DFT results

1. IrY2O6 [P321], neutral O vacancy (VO), O-rich: DFT (r2SCAN) defect formation energy 2.73 eV